Simulation summary

| Crystal | Symmetry | System | Functional | ¹⁴N nuclear quadrupole coupling constant [MHz] | Spin density integrated over the atom's Voronoi cell [electrons] |
|---|---|---|---|---|---|
| alpha-gallium nitride | - | Li_Ga–Si_Ga complex, charge +1, spin 1, about C1 symmetry, nucleus: N with 3 Ga at 1.90 to 1.92 Å and 1 Li at 1.93 Å, 3.37 Å from the atom with the most spin | r2SCAN on HSE06 geometries | -1.27 | 0.121 |
| wurtzite aluminum nitride | P6_3mc | Li_Al, charge +1, spin 3/2, about C3v symmetry, nucleus: N with 4 Al at 1.88 to 1.90 Å, 2.93 Å from the atom with the most spin, mean of 6 alike | r2SCAN on HSE06 geometries | 0.23 | 0.049 |